{"formula": "otherwise H-covered Si(110)", "case": "reaction Ga(CH3)3(g) → Ga(CH3)2* + CH3* (dissociative adsorption) at two top atoms that face each other across a trough (bare Si and bare Si), 1.25 nm² cell", "xc": "r²SCAN+rVV10", "remark": "this method missed its lab check on barriers; no saddle was found; the barrier from the intact adsorbed state is unknown", "activation barrier (from the start of the path) [eV]": 0.00}
{"formula": "bare GaP(110)", "case": "etch step (*Br)(*P)GaBr2 → the surface without it + GaBr3(g) (GaBr3 leaving; once the site has reacted with 3 Br2), 1.25 nm² cell", "xc": "r²SCAN+rVV10", "remark": "not checked against measurements; no saddle was found", "activation barrier [eV]": 1.14, "overall barrier (largest rise from any state to a later one, desorption included) [eV]": 1.14}
{"formula": "H-terminated Ge(111) (one H per surface Ge atom)", "case": "etch step (*Ge)SiI3 + HCl(g) → *GeH + SiI3Cl(g) (HCl breaking the last Si-Ge back bond), A_cell = 1.25 nm²", "xc": "r²SCAN+rVV10", "remark": "this method missed its lab check on barriers", "activation barrier (from the adsorbed state) [eV]": 2.01, "transition-state energy (relative to the separated reactants) [eV]": 1.78, "reverse barrier (from the adsorbed products) [eV]": 2.35, "overall barrier (largest rise from any state to a later one, desorption included) [eV]": 2.01}
{"formula": "amorphous InGaZnO4 with 6.9 × 10¹⁴ OH groups/cm²", "case": "reaction OH* + EtOH → OEt* + H2O (surface group's replacement), A_cell = 1.16 nm²", "xc": "HSE06-D3(BJ)//r²SCAN+rVV10", "remark": "not checked against measurements; one patch of a glass that a learned potential made; the barrier may be largely the molecule's release from another site", "activation barrier (from the adsorbed state) [eV]": 0.75, "transition-state energy (relative to the separated reactants) [eV]": -0.25, "reverse barrier (from the adsorbed products) [eV]": 0.33, "overall barrier (largest rise from any state to a later one, desorption included) [eV]": 1.10}
{"formula": "monoclinic HfO2(-111), hydroxylated with 2.3 nm⁻² terminal OH, 2.3 nm⁻² bridging OH and 2.3 nm⁻² H2O", "case": "reaction O-H* + SiH(NMe2)3 → O-SiH(NMe2)2* + HNMe2 (first ligand exchange), in-plane supercell area 1.31 nm²", "xc": "ωB97M-V//r²SCAN+rVV10", "remark": "r2SCAN+rVV10 missed its lab check on barriers", "activation barrier (largest rise from a minimum to a saddle) [eV]": 0.63, "transition-state energy (relative to the separated reactants) [eV]": -0.28, "reverse barrier (largest rise from a minimum to a saddle) [eV]": 1.34, "overall barrier (largest rise from any state to a later one, desorption included) [eV]": 0.63}
{"formula": "uncovered Au(111) surface", "case": "etch step SF6(g) → F (on 2 Au) + SF5 (on 2 Au), where the SF5 is held only through its F, with no bond from its S to the surface (SF6 breaking its S-F bond), 1.16 nm² slab cell", "xc": "r²SCAN+rVV10", "remark": "not checked against measurements; a higher saddle may lie on the way; the saddle covers only a later part of the step; the saddle may be that of another motion", "activation barrier (from the adsorbed state) [eV]": 0.52, "transition-state energy (relative to the separated reactants) [eV]": 0.23, "overall barrier (largest rise from any state to a later one) [eV]": 0.52}
{"formula": "bare Si0.5Ge0.5(100), with buckled dimers (p(2×2))", "case": "etch step SF6(g) → 2 F (each on 1 Si) + SF4 (on 1 Ge), where the SF4 is held only through its F, with no bond from its S to the surface (SF6 breaking its S-F bond), 1.22 nm² cell", "xc": "RPBE//r²SCAN+rVV10", "remark": "not checked against measurements; one random arrangement of the alloy", "activation barrier (from the adsorbed state) [eV]": 0.33, "transition-state energy (relative to the separated reactants) [eV]": 0.49, "reverse barrier [eV]": 4.69, "overall barrier (largest rise from any state to a later one) [eV]": 0.49}
{"formula": "β-Si3N4(0001) surface with 6.0 NH2/nm² and 6.0 NH/nm²", "case": "reaction N-H* + Al(iBu)3 → N-Al(iBu)2* + isobutane (first ligand exchange), A_cell = 1.50 nm²", "xc": "HSE06-D3(BJ)//r²SCAN+rVV10 with a ωB97M-V cluster correction", "remark": "r2SCAN+rVV10 missed its lab check on barriers", "activation barrier (from the adsorbed state) [eV]": 1.49, "transition-state energy (relative to the separated reactants) [eV]": -0.36, "reverse barrier (from the adsorbed products) [eV]": 1.61, "overall barrier (largest rise from any state to a later one, desorption included) [eV]": 1.49}
{"formula": "hydroxylated In2O3 (bixbyite) (111), 3.4 bridging OH/nm^2", "case": "reaction O-InCl2* + H2O → O-InCl(OH)* + HCl (co-reactant's ligand exchange; following O-H* + InCl3 → O-InCl2* + HCl; the grafted In is bonded to one O and one OH of the surface), in-plane supercell area 1.78 nm²", "xc": "rev-vdW-DF2//r²SCAN+rVV10", "remark": "r2SCAN+rVV10 missed its lab check on barriers; a higher saddle may lie on the way; the saddle may be that of another motion", "activation barrier (from the adsorbed state) [eV]": 1.52, "transition-state energy (relative to the separated reactants) [eV]": 0.54, "reverse barrier (from an intermediate) [eV]": 0.13, "overall barrier (largest rise from any state to a later one, desorption included) [eV]": 1.79}
{"formula": "amorphous SiO2 with 4.1 OH per nm²", "case": "reaction O-H* + SiMe2Cl2 → O-SiMe2Cl* + HCl (first ligand exchange), 1.45 nm² cell", "xc": "HSE06-D3(BJ)//r²SCAN+rVV10 with a ωB97M-V cluster correction", "remark": "r2SCAN+rVV10 missed its lab check on barriers; one patch of a glass that a learned potential made", "activation barrier (from the adsorbed state) [eV]": 1.40, "transition-state energy (relative to the separated reactants) [eV]": 0.50, "reverse barrier (from the adsorbed products) [eV]": 1.20, "overall barrier (largest rise from any state to a later one, desorption included) [eV]": 1.40}
{"formula": "amorphous-phase Hf2Si2O5N2", "case": "reaction Si-O + HCl → Si-Cl + H-O of one molecule with one Si-O bond, for the bond with the lowest-energy transition state found", "xc": "rev-vdW-DF2 on r²SCAN+rVV10 geometries", "remark": "barely checked against measurements; a learned potential made the glass; probably about 0.2 eV too low, to judge by coupled cluster on molecules; the search is unsure in glasses with a metal; the molecule may have easier ways to react; the attacked bond doesn't fully break; a higher saddle may lie on the way; includes the molecule's move from another atom, where it may react more easily", "activation barrier (from the molecule's lowest state beside the bond) [eV]": 0.37}
{"formula": "α-Al2O3(0001) bearing 15.3 bridging OH per nm² (hydroxylated)", "case": "reaction O-H* + Al2Cl6 → O-Al2Cl5* + HCl (first ligand exchange), A_cell = 1.37 nm²", "xc": "r²SCAN+rVV10", "remark": "this method missed its lab check on barriers; a barrierless path may exist; a higher saddle may lie on the way", "activation barrier (from the adsorbed state) [eV]": 1.19, "transition-state energy (relative to the separated reactants) [eV]": -2.13}
{"formula": "adsorbate-free m-ZrO2(-111)", "case": "etch step *OH + *OH → *O + H2O(g) (H2O forming from OH and a neighbouring OH; once the site has reacted with 2 HF), 1.33 nm² slab cell", "xc": "r²SCAN+rVV10", "remark": "not checked against measurements; the initial surface may have a lower form", "activation barrier [eV]": 1.56, "reverse barrier (from the adsorbed products) [eV]": 0.54}
{"formula": "otherwise bare GaAs (110) face strained −3.0% parallel to the surface", "case": "reaction CH3* + H* → CH4(g) (recombinative desorption) at two bonded surface atoms (Ga-CH3 and As-H), in-plane supercell area 1.27 nm²", "xc": "HSE06-D3(BJ)//r²SCAN+rVV10", "remark": "r2SCAN+rVV10 missed its lab check on barriers; a higher saddle may lie on the way", "activation barrier [eV]": 1.56, "reverse barrier (from the adsorbed products) [eV]": 1.94}
{"formula": "clean (001) surface of germanium with 2×1 periodicity", "case": "reaction Si3H8(g) → SiH(SiH3)2* + H* (dissociative adsorption; SiH(SiH3)2 goes to the Sn atom and H to the Ge atom) at neighbouring atoms of two dimers in one row (bare Ge and bare Sn), in-plane supercell area 2.56 nm²", "xc": "rev-vdW-DF2//r²SCAN+rVV10", "remark": "r2SCAN+rVV10 missed its lab check on barriers; a state with two lone dangling bonds may have a lower, spin-polarized form", "activation barrier (from the adsorbed state) [eV]": 0.68, "transition-state energy (relative to the separated reactants) [eV]": 0.07, "reverse barrier [eV]": 1.21, "overall barrier (largest rise from any state to a later one) [eV]": 0.68}
{"formula": "bare Pt(111) facet", "case": "reaction NMe2* → MeN=CH2* + H* (ligand's decomposition on a metal; following HNMe2 → NMe2* + H), in-plane supercell area 1.07 nm²", "xc": "r²SCAN+rVV10", "remark": "its electronic state is in doubt", "activation barrier [eV]": 0.19, "reverse barrier [eV]": 0.69}
{"formula": "amorphous-phase HfAl2O5", "case": "reaction Hf-O + H2 → Hf-H + H-O of one molecule with one Hf-O bond, for the bond with the lowest-energy transition state found", "xc": "PBE0-D3(BJ) on r²SCAN+rVV10 geometries", "remark": "barely checked against measurements; a learned potential made the glass; probably about 0.2 eV too low, to judge by coupled cluster on molecules; the search is unsure in glasses with a metal; the attacked bond doesn't fully break; includes the molecule's move from another atom, where it may react more easily", "activation barrier (from the molecule's lowest state beside the bond) [eV]": 0.54}